DFT results

When antifluorite dimagnesium carbide is calculated with diffusion Monte Carlo on cohesion (with LDA's fixed nodes), the atomisation energy per atom calculated with diffusion QMC is 3.39 eV atom⁻¹.
We ran r2SCAN+rVV10 on (NH4)2Cu(C2O4)2 [P21/c] (remark: the magnetic order is undecided) and found that its magnetic moment per atom is 0.04 μ_B/atom.